Calculated properties

According to DFT-HSE06, interstitial Ta in anatase TiO2 (space group I41/amd) (remark: a lower state may be missing; an unsure finite-size correction; a charge may not be stable; this method missed its lab check on levels) has a PL band width W(300 K) for hole capture by the +4 state of 0.75 eV.
At the PBE0-D3(BJ)/SMD//B3LYP-D4 level, H2PO4⁻-mediated hydrolysis of the Si–O linkage in the SiO2 model compound Si(OSiH3)2F-OSiH3 under aqueous conditions (extra explicit waters: 3, etchant: 1 M, mechanism: associative) (remark: this method missed its lab check; the change with temperature is unreliable) shows a log10(k_Eyring/s⁻¹) per bond at 80 °C with 1 mol/L etchant of 2.9 and a log10(k_Eyring/s⁻¹) per bond at 160 °C with 1 mol/L etchant of 2.9.
According to DFT-r2SCAN, an In atom (bonded to 5 O; 3.58 Å from the defect) at an O vacancy holding two H (charge 0; as two H on metals; the missing O was bonded to 2 Ga and 1 Zn; nearest metals Zn at 1.8 Å, Ga at 2.0 Å, Ga at 2.2 Å, In at 3.6 Å and Zn at 3.7 Å) in amorphous InGaZnO4 quenched at 270 K/ps (remark: such values missed their lab check, which had only other elements; a learned potential made the glass; includes a lasting rearrangement of the glass) has a C_Q(¹¹⁵In) of 211 MHz and an EFG asymmetry parameter η of 0.17.
According to LAK ΔSCF on r2SCAN geometries, an O atom (neighbours Ga at 1.89 Å (which has 4 O), In at 2.14 Å (5 O), In at 2.24 Å (5 O), In at 2.32 Å (5 O); 2.71 Å from the defect) at interstitial H (charge -1; as H on metal; nearest metals Ga at 1.7 Å, Zn at 2.0 Å, Zn at 2.4 Å, Zn at 2.8 Å and Zn at 3.2 Å) in a-InGaZnO (In:Ga:Zn = 2:1:3) (remark: not checked against measurements; a learned potential made the glass; usually not the lowest form at this charge; without the cell's charged background, about 0.2 eV higher per unit of positive charge) has a ΔE_B(O 1s) with respect to the pristine-film O average of -0.22 eV.
At the r2SCAN+rVV10 level, wurtzite-structure GaN containing 16.7 at.% zinc and 8.33 at.% niobium relative to total cations (cell relaxed to zero stress, single Ga36Zn8Nb4N48 SQS, all units switched together via the layered hexagonal phase) shows a transition-state cell volume normalised by the number of cation sites of 22.64 Å³, a transition-state c/a ratio of 1.398 and a theoretical energy gap (at the transition state) of 1.20 eV.
At the LAK on r2SCAN geometries level, a Zn atom (neighbours O at 1.97, 2.01, 2.03 and 2.12 Å; nearest metal Zn at 2.90 Å; 2.29 Å from the defect) at an O vacancy (charge +1; the missing O was bonded to 2 In and 2 Zn; nearest metals In at 1.7 Å, Zn at 2.0 Å, Zn at 2.3 Å, Ga at 3.0 Å and In at 3.1 Å) in a-InGaZnO (In:Ga:Zn = 1:1:4) (remark: not checked against measurements; a learned potential made the glass; the isotropic part lacks core polarization; this form is never the stable one in HSE06) shows an isotropic value of the ⁶⁷Zn hyperfine A tensor of 33.0 MHz, a smallest-magnitude principal value of the ⁶⁷Zn hyperfine tensor of 29.5 MHz, a principal ⁶⁷Zn hyperfine coupling constant of intermediate magnitude of 31.7 MHz and a ⁶⁷Zn hyperfine coupling A_zz (largest-magnitude principal value) of 37.8 MHz.
According to transition-state theory on HSE06-D3(BJ)//r2SCAN+rVV10, the reaction Si-H* + RuCp2 → Si-Ru(C5H5)* + CpH (RuCp2 = bis(cyclopentadienyl)ruthenium) on 4H-SiC(0001), with one H on each top Si atom (0.98 nm² cell, gas at 10 Pa) (remark: r2SCAN+rVV10 missed its lab check on sticking probabilities; a higher saddle may lie on the way; on the hexagonally stacked one of this polytype's two terraces) has an Arrhenius activation energy referenced to the adsorbed state at 250 °C of 3.14 eV, a log k (base 10, k in s⁻¹) for the surface reaction from the adsorbed state at 250 °C of -17.3, a lg(k_rev/s⁻¹), T = 250 °C of 8.2 and a base-10 logarithm of the reactive sticking coefficient, 250 °C of -29.2.
At the optB88-vdW//rev-vdW-DF2 level, dissociation of adsorbed CH2N into CH2* and N* on Si-terminated NbSi2(10-12) (remark: not checked against measurements; the surface itself rearranges) shows a reaction energy with each species adsorbed separately of -0.51 eV.
According to rev-vdW-DF2 on r2SCAN+rVV10 geometries, one He atom in borophosphosilicate glass with a 3:2:14 molar ratio of boron to phosphorus to silicon (model composition Si28B6P4O75) (at the diffusion bottleneck of one supercell, ring containing 5 Si, 1 B, 1 P and 7 O, centred 2.16 Å from the nearest atom of the undistorted network, closest approach He···O 2.31 Å) (remark: not checked against measurements; the glass is a bond-switching model) has a percolation barrier for permeation through the glass, measured from the free gas of 0.21 eV and a migration barrier from the lowest-energy site to the highest saddle point on the most favorable path through the glass of 0.26 eV.
At the rev-vdW-DF2 level, the sublimation 1/2 Cu2(C9H19N2O)2(s) → CuC9H19N2O(g) (C9H19N2O has SMILES CCOC(=NC(C)C)[N-]C(C)C) (molecular solid, P21/c, 2 f.u. per primitive cell) (remark: this method missed its lab check on differences between like compounds; probably too high, as the crystal has no thermal expansion or disorder; a very soft mode may overstate the entropy and pressure) shows a solid-to-vapor entropy change at 1 bar and 298 K of 251 J/(mol K).
At the r2SCAN molecular dynamics level, the recoil ejection of CuF from the surface of (111) surface of copper, initially bare, with 1.5 fluorine atoms added per square nanometer (kick along the outward normal to the group CuF as a whole with ligands that it shared with its neighbours, which has 9 Cu-Cu and 2 F-Cu bonds to the surface and whose Cu lies 1.40 Å below the highest atom, 0.66 nm² cell at 0 K, one trajectory after a recoil of 5.423 eV) (remark: may be off, as the trajectory didn't conserve energy well) shows a potential energy change at 144.79 fs of 4.50 eV.
At the r2SCAN-D4//PBE0-D3(BJ) level, the gas-phase reaction InMe2(NHiPr) → InHMe2 + HN=CMe2 (remark: not checked against measurements) shows a one-step enthalpy of the transition state relative to the reactants at 298 K of 101.8 kJ mol⁻¹.